DFT results

Compound, Symmetry, System, Theory, Largest screened d-shell local moment in the paramagnetic phase [μ_B], Maximum short-time (τ = 0) d-shell moment [μ_B]
orthorhombic FeCoNi₂, Imm2, lattice parameters set to RuCoNi₂ values, PBEsol+DMFT, 2.318, 2.639